First-principles data

compound, space group, case, functional, remark, result
sinoite (Si₂N₂O), -, "nitrogen monovacancy, spin-polarized, total moment 0 μB at charge state -1 and 1 μB at charge state -2", HSE06 + one-dimensional multiphonon theory, "such values missed their lab check badly, and real capture can be far faster", "σ_n(T = 300 K) for direct multiphonon capture of an electron at a defect of charge -1 7.3e-19 cm²; σ_n(T = 150 K) for direct multiphonon capture of an electron at a defect of charge -1 6.1e-20 cm²; σ_n(T = 450 K) for direct multiphonon capture of an electron at a defect of charge -1 2.4e-18 cm²; C_n (300 K, direct multiphonon capture, defect charge q = -1 before capture) 1.3e-11 cm³/s; activation energy of the electron capture cross-section near 300 K, charge state -1 0.08 eV"
Zr₄NiP, P4/mcc, DFT-r2SCAN optimised crystal structure, DFT-PBEsol, -, a-axis ρ₀λ figure of merit in the constant-mean-free-path approximation 19.7 ×10⁻¹⁶ Ω m²; c-axis ρ₀λ figure of merit in the constant-mean-free-path approximation 14.9 ×10⁻¹⁶ Ω m²; constant-mean-free-path ρλ (harmonic mean over the three principal axes) 17.8 ×10⁻¹⁶ Ω m²